First-principles data

DFT (PBEsol) predicts that a neutral Li_i center in rhombohedral Y6UO12 (space group R-3, rhombohedral) (supercell of 38 atoms) has a largest shift of a host atom of 0.146 Å.
r2SCAN meta-GGA predicts that a neutral V_F center in trigonal NaInTiF6 (space group P312, trigonal) (supercell of 27 atoms) has a largest shift of a host atom of 0.681 Å.
r2SCAN meta-GGA gives a neutral H interstitial in CaFeO3 (space group Pnma) (40-atom cell) a largest shift of a host atom of 0.156 Å.
DFT (PBEsol) gives a neutral V_Cu center (3-fold site) in rhombohedral MnCu2TeO6 (space group R3, rhombohedral) (supercell of 40 atoms) (remark: doubtful: the cells may differ in a second way, such as a distortion that only some of them made, so their differences needn't come from the stated change) a largest shift of a host atom of 0.613 Å.
r2SCAN meta-GGA gives a neutral B_i center in trigonal Ta3W2Mo2P7 (space group P3m1, trigonal) (supercell of 42 atoms) a largest shift of a host atom of 0.107 Å.
r²SCAN+D3(BJ) gives a neutral H_i center in rhombohedral TaS2H (space group R3m, rhombohedral) (supercell of 28 atoms) a largest shift of a host atom of 0.029 Å.
HSE06 hybrid DFT predicts that a neutral Mg_i center in trigonal MgZn3Se3Te (space group P3m1, trigonal) (supercell of 32 atoms) has a largest shift of a host atom of 3.023 Å.
r2SCAN meta-GGA gives a neutral O_i center in monoclinic Sc4H11F (space group Cm, monoclinic) (supercell of 32 atoms) a largest shift of a host atom of 1.020 Å.
HSE06 hybrid DFT gives a neutral F interstitial in CsRbTeF6 (space group P3) (27-atom cell) a largest shift of a host atom of 1.815 Å.
r2SCAN meta-GGA predicts that a neutral In_i center in tetragonal Ti3Au2In (space group P4/mmm, tetragonal) (supercell of 24 atoms) has a largest shift of a host atom of 2.636 Å.
r2SCAN meta-GGA predicts that a neutral B interstitial in BaNi2Ga2 (space group I4/mmm) (25-atom cell) has a largest shift of a host atom of 0.285 Å.
r2SCAN meta-GGA gives a neutral B_i center in tetragonal Ba2Pt3ZnSi4 (space group P-4m2, tetragonal) (supercell of 30 atoms) a largest shift of a host atom of 0.554 Å.
r2SCAN meta-GGA gives a neutral Cu interstitial in HfCu2Al (space group P63/mmc) (32-atom cell) a largest shift of a host atom of 0.414 Å.
r2SCAN meta-GGA predicts that a neutral F interstitial in RbBeCl3 (space group Cmc21) (30-atom cell) has a largest shift of a host atom of 1.382 Å.
r2SCAN meta-GGA predicts that a neutral Bi_i center in trigonal NaGeBiTe3 (space group P3m1, trigonal) (supercell of 24 atoms) has a largest shift of a host atom of 2.295 Å.
r²SCAN+rVV10 predicts that a neutral H_i center in trigonal Pb2Bi2S3Po2 (space group P-3m1, trigonal) (supercell of 36 atoms) has a largest shift of a host atom of 0.031 Å.
r2SCAN meta-GGA gives a neutral Pt_i center in trigonal RaPtBiO6 (space group P312, trigonal) (supercell of 27 atoms) a largest shift of a host atom of 0.199 Å.
r2SCAN meta-GGA gives a neutral Ca_i center in monoclinic CaCoGa4 (space group P21/m, monoclinic) (supercell of 24 atoms) a largest shift of a host atom of 2.212 Å.
r2SCAN meta-GGA gives a neutral O_i center in cubic ScNbCo4 (space group F-43m, cubic) (supercell of 24 atoms) a largest shift of a host atom of 0.431 Å.
DFT (PBEsol) predicts that a neutral Kr_i center in triclinic ordered Ga0.5Al0.5As (space group P1, triclinic) (supercell of 24 atoms) has a largest shift of a host atom of 1.519 Å.
r2SCAN meta-GGA predicts that a neutral Mg_La center (site 5 of 5) in tetragonal MgLa14Bi (space group P4/mmm, tetragonal) (supercell of 32 atoms) (remark: doubtful: the cells may differ in a second way, such as a distortion that only some of them made, so their differences needn't come from the stated change) has a largest shift of a host atom of 0.408 Å.
r2SCAN meta-GGA predicts that a neutral Cu_i center in monoclinic NaAgV2O4F4 (space group P2/c, monoclinic) (supercell of 48 atoms) has a largest shift of a host atom of 0.298 Å.
DFT (PBEsol) gives a neutral Rh_i center in hexagonal SrRh4Ga6 (space group P-6m2, hexagonal) (supercell of 33 atoms) a largest shift of a host atom of 0.623 Å.
r2SCAN meta-GGA gives a neutral N_i center in cubic Sc6Ga2O (space group Fm-3m, cubic) (supercell of 36 atoms) a largest shift of a host atom of 0.021 Å.
r2SCAN meta-GGA gives a neutral O_i center in tetragonal Mg4RhNi (space group I422, tetragonal) (supercell of 24 atoms) a largest shift of a host atom of 0.106 Å.
r2SCAN meta-GGA gives a neutral Ba_i center in tetragonal Ba2Au4AlGe3 (space group P-4m2, tetragonal) (supercell of 30 atoms) a largest shift of a host atom of 2.767 Å.
r2SCAN meta-GGA predicts that a neutral H interstitial in Sr3PdGa3 (space group P-1) (28-atom cell) has a largest shift of a host atom of 0.267 Å.
r2SCAN meta-GGA predicts that a neutral Sc vacancy in Sc2ZrAlC (space group P4/mmm) (30-atom cell) has a largest shift of a host atom of 0.164 Å.
r2SCAN meta-GGA gives a neutral O interstitial in SrMgInAl2 (space group Imm2) (25-atom cell) a largest shift of a host atom of 0.238 Å.
r2SCAN meta-GGA gives a neutral S interstitial in KVS2O8 (space group R-3) (36-atom cell) a largest shift of a host atom of 1.271 Å.
DFT (PBEsol) predicts that a neutral Hg_i center in rhombohedral Cd5Hg3S4Se4 (space group R3m, rhombohedral) (supercell of 48 atoms) has a largest shift of a host atom of 0.608 Å.
r2SCAN meta-GGA predicts that a neutral N_i center in tetragonal Hf5Cu3 (space group P4/mmm, tetragonal) (supercell of 32 atoms) has a largest shift of a host atom of 0.197 Å.